| crystal | symmetry | system | method | remark | result |
|---|---|---|---|---|---|
| low-density a-InGaZnO4 model with ρ = 4.75 g·cm⁻³ | - | O atom (neighbours Zn at 1.86 Å (which has 4 O), In at 2.11 Å (5 O), In at 2.17 Å (3 O); 2.92 Å from the defect) at an O vacancy holding one H (charge -1; as H on metal; the missing O was bonded to 2 In, 1 Ga and 1 Zn; nearest metals Zn at 2.1 Å, Ga at 2.2 Å, In at 2.6 Å, Ga at 3.2 Å and In at 3.2 Å) | HSE06 on r2SCAN geometries | such values missed their lab check; a learned potential made the glass; it may ionize in a larger cell; metals trap two of the electrons, and in HSE06 such forms are almost never as stable as charge +1; includes a lasting rearrangement of the glass | electric quadrupole coupling constant C_Q of the O-17 nucleus 4.65 MHz; quadrupolar asymmetry parameter ηQ 0.07 |
| unsupported (210) nanosheet comprising 7 cationic layers of antipolar Pbca-HfO2 | - | indices in the a, b, c = 10.0, 5.2, 5.0 Å setting, adsorbate-free | one-shot HSE06 on r2SCAN+rVV10 orbitals and geometries | not checked against measurements | surface energy γ (mean of both faces) 1.74 J m⁻²; relative energy with the bulk monoclinic (P21/c) phase set to zero 622.7 meV per cation; ΔE_bulk of the parent phase relative to the m-phase (P21/c) 56.9 meV per cation |
| gas-phase dissociative electron attachment e⁻ + ZrCp(NMe2) → Zr(NMe2)⁻ + Cp | - | - | ωB97M-V//ωB97X-D3(BJ) | not checked against measurements | thermochemical reaction threshold ΔE(0 K) 3.95 eV |
| α-cristobalite SiO2(101) surface with 4.9 single silanol groups per nm² | - | band of the O-H stretch of hydrogen-bonded OH bonded to Si (the higher in wavenumber of 2 such; one mode per cell) at the reacting site after the step O-H* + SiMe2(NMe2)2 → O-SiMe(NMe2)2* + CH4, in-plane cell area of 1.6 nm² | rev-vdW-DF2 | such values missed their lab check in r2SCAN+rVV10; the product may have lower forms | harmonic vibrational wavenumber ν̃ 3415 cm⁻¹ |
| the gas-phase reaction ZnCl2(PH3) → ZnCl2 + PH3 | - | - | ωB97M-V//PBE0-D3(BJ) | not checked against measurements | enthalpy of bond dissociation at 298 K 35.9 kJ/mol; ΔGr at 298 K and 1 bar 5 kJ/mol; ΔGr at 500 K and 1 bar -17 kJ/mol; ΔGr at 700 K and 1 bar -39 kJ/mol |
| a-InZnO (In:Zn = 2:1) | - | O atom (neighbours Zn at 2.09 Å (which has 5 O), Zn at 2.14 Å (5 O), In at 2.22 Å (6 O), In at 2.25 Å (5 O); 2.76 Å from the defect) at an O vacancy holding one H (charge 0; as H on metal; the missing O was bonded to 3 In; nearest metals In at 2.0 Å, In at 2.0 Å, In at 2.7 Å, In at 3.4 Å and In at 3.5 Å) | LAK on r2SCAN geometries | not checked against measurements; a learned potential made the glass; it may ionize in a larger cell; this form is never the stable one in HSE06 | contact hyperfine parameter for O-17 -41.5 MHz; oxygen-17 principal hyperfine parameter A of smallest magnitude -31.9 MHz; ¹⁷O hyperfine principal value (intermediate in magnitude) -32.2 MHz; largest-magnitude principal value of the ¹⁷O hyperfine tensor -60.4 MHz |
| TaI3⁺ → TaI2⁺ + I (gas phase) | - | - | ωB97M-V//ωB97X-D3(BJ) | not checked against measurements; includes a large, rough spin-orbit shift | E_diss at 0 K 3.54 eV |
| wurtzite AlN with 16.7% Nd on the cation sublattice | - | zero external stress, random alloy modelled by one Al40Nd8N48 SQS, no domain walls | hybrid DFT (HSE06) | not checked against measurements | piezoelectric stress coefficient e33 1.36 C/m2; piezoelectric stress coefficient e31 -0.64 C/m2; piezoelectric stress coefficient e15 -0.47 C/m2; effective thin-film piezoelectric coefficient e31,f -1.13 C/m2 |
| gas-phase dissociative electron attachment e⁻ + tBu-amd → (CH3)2CNC(CH3)NC(CH3)3 + CH3⁻ | - | parent molecule: the neutral radical of the N,N'-di-tert-butylacetamidinato ligand | r2SCAN-D4//ωB97X-D3(BJ) | not checked against measurements | thermochemical reaction threshold ΔE(0 K) 0.80 eV |
| CH3N(C)CH2 adsorbed on Ni-terminated δ-Ni2Si(100) (axes b < a < c) | - | - | optB88-vdW//rev-vdW-DF2 | the same calculation in rev-vdW-DF2 missed its lab check | E_form (ref. CH4(g), NH3(g), H2(g)) 3.88 eV |
| an extra Ag atom in amorphous SiO2 | - | mean over cells' lowest sites | PBEsol on r2SCAN geometries | not checked against measurements; a learned potential made the glass | ε(+/0) − Ev 3.76 eV; acceptor ionization energy (0/-) 4.21 eV |
| interstitial N in a stack of amorphous HfO2 between Pt(111) electrodes | - | 0.9 Å from the electrode's outer plane at interface 1, 9.9×10¹³ per cm² | DFT (r2SCAN) | one site in one model; only its sign was checked against measurements | electron barrier shift (positive for an increase in effective work function) 0.00 eV |
| otherwise H-covered Si(110) | - | band of the Si-H stretch of SiH bonded to three Si (2 modes per cell) at the reacting site after the step Cl* + H* → HCl(g) (at two bonded surface atoms (Si-Cl and Ge-H)), 1.3 nm² cell | DFT (PBEsol) | not checked against measurements; the product may have lower forms; rough, from few k-points | IIR per cell (in-plane, x + y) 140 km/mol |
| 4H-silicon carbide | - | O interstitial defect (O_i), 4H polytype, charge +1, spin 1/2, about Cs symmetry, nucleus: Si with 1 O at 1.76 Å and 3 C at 1.83 to 1.86 Å, 2.55 Å from the atom with the most spin, mean of 2 alike | hybrid DFT (HSE06) | - | Voronoi spin population of the atom 0.008 electrons; s contribution to the site's PAW-sphere spin magnetisation 0.003 electrons; p-orbital spin population in the atom's PAW sphere 0.002 electrons; integrated d spin density inside the atomic PAW sphere 0.004 electrons |
| vacant Ga site in freestanding monolayer GaTe | - | - | hybrid DFT (HSE06) | such sites, shapes and spins missed their lab check | total spin magnetization for charge state +1 0.0 μB; total spin magnetization for charge state 0 1 μB; total spin magnetization for charge state -1 0.0 μB; total spin magnetization for charge state -2 1 μB |
| Al in place of one Si atom in the top plane of the Si/Ti-terminated C54-TiSi2(131) surface | - | axes a < b < c | r2SCAN+rVV10 on rescaled rev-vdW-DF2 geometries | the same calculation in rev-vdW-DF2 missed its lab check on pure metals | energy to replace one silicon atom with aluminum using the elemental solids as reservoirs 0.32 eV; seg. energy (ref. like site at depth 4.6 Å, negative favors this site) -0.08 eV |
| a free-standing (100) film of 4 cation layers cut from rock salt (Fm-3m) MgO | - | bare | r2SCAN+rVV10 | this method missed its lab check | expansion (+) or contraction (−) of the 1–2 cation layer spacing relative to bulk (numbering starts at the outermost layer, both faces averaged) -1.1 %; expansion (+) or contraction (−) of the 2–3 cation layer spacing relative to bulk (numbering starts at the outermost layer, both faces averaged) 0.5 % |
| fcc Cu(111) with one substitutional Al atom per cell in its top layer | - | surface area per cell: 89 Å² | LAK + Boltzmann transport | the same calculation in r2SCAN missed its lab check | 1 - p (0 for a specular surface) 0.325; Δρ·d per surface, thick-film limit 3.81 μΩ cm nm; σ_diff per defect 10.8 Å²; increase in ρt over the clean surface, normalized to 1 defect per nm² 1.26 μΩ cm nm |
| amorphous In-Ga-Zn oxide (In:Ga:Zn = 1:3:6) | - | Zn atom (neighbours O at 1.96, 2.00 and 2.12 Å; H at 1.57 Å; nearest metal Zn at 2.73 Å; 1.57 Å from the defect) at an O vacancy holding two H (charge 0; as two H on metals; the missing O was bonded to 1 Ga and 3 Zn; nearest metals Zn at 2.0 Å, Zn at 2.1 Å, Ga at 2.6 Å, Zn at 2.8 Å and Zn at 3.3 Å) | LAK on r2SCAN geometries | such values missed their lab check; a learned potential made the glass | electric quadrupole interaction constant C_Q(⁶⁷Zn) -32.0 MHz; quadrupolar asymmetry parameter ηQ 0.63 |
| OH- and NH-terminated β-Si3N4(0001) (6.0 OH/nm², 6.0 NH/nm²) | - | reaction O-[C3H9Si]* + HfCl4 → O-HfCl3* + [C3H9Si]Cl at a full inhibitor layer of (dimethylamino)trimethylsilane (bound by SiMe3(NMe2) + H* → SiC3H9* + C2H7N; 2.0 per nm²), A = 1.50 nm² per cell | r2SCAN+rVV10 | the slab has a lower form | Si–Cl distance of the forming or breaking bond in the activated complex 2.50 Å; Hf–O distance of the forming or breaking bond in the activated complex 2.19 Å; Si–O distance of the forming or breaking bond in the activated complex 2.32 Å; Hf–Cl distance of the forming or breaking bond in the activated complex 2.46 Å |
| alpha-Al2O3 | R-3c | Sb on Al's site, net spin 1 μB at charge -3 and 0 μB at charge -4, in a metastable form at charge -4 | DFT (r2SCAN) | one charge is never the lowest (negative U); an unsure charge correction; one charge would lose its carrier to a band; such values missed their lab check | reorganization energy in charge state -3, from the optimized geometry of charge state -4 1.58 eV; Huang–Rhys factor for lattice relaxation after the charge-state change -4 → -3, evaluated in charge state -3 37; effective phonon energy at charge -3, -3/-4 configuration coordinate 36 meV; reorganization energy in charge state -4, from the optimized geometry of charge state -3 1.50 eV; Huang–Rhys factor for lattice relaxation after the charge-state change -3 → -4, evaluated in charge state -4 32; effective phonon energy at charge -4, -3/-4 configuration coordinate 38 meV |
| gas-phase dissociative ionization e⁻ + TeCl(SMe) → TeCl⁺ + SMe + 2 e⁻ | - | - | CCSD(T)//ωB97X-D3(BJ) | not checked against measurements | thermochemical reaction threshold ΔE(0 K) 11.04 eV |
| gas-phase reaction Mo(MeCp)(CO)2(NO) + SiH(NH2)3 → MoH(CO)2(NO) + Si(NH2)3(cyclo[C(CH3)CHCHCHCH]) | - | second reactant: a molecular model of a hydride on nitride; surface modeled: silicon nitride | transition-state theory with Eckart tunneling on PBE0-D3(BJ)//ωB97X-D3(BJ) | not checked against measurements; in ωB97M-V at 300 °C it's limited by the products' separation, so only an upper bound; another of the model's groups binds in the highest saddle, which may lie too low | log10 of the high-pressure-limit rate constant (cm³ molecule⁻¹ s⁻¹) at 100 °C -50.8; log10 of the high-pressure-limit rate constant (cm³ molecule⁻¹ s⁻¹) at 200 °C -41.7; log10 of the high-pressure-limit rate constant (cm³ molecule⁻¹ s⁻¹) at 300 °C -35.7; log10 of the high-pressure-limit rate constant (cm³ molecule⁻¹ s⁻¹) at 400 °C -31.5 |
| zinc-blende aluminum antimonide | - | Zn on the Al site (ZnAl), net charge -1 per defect, number density 1 x 10^20/cm^3, scattering by free charge carriers excluded | PBEsol (partly with r2SCAN force constants) + T-matrix and Boltzmann transport | the same calculation in r2SCAN missed its lab check on dopants that give free carriers | phonon thermal conductivity at room temperature with the defect's mass mismatch but unchanged force constants 35.7 W/m-K |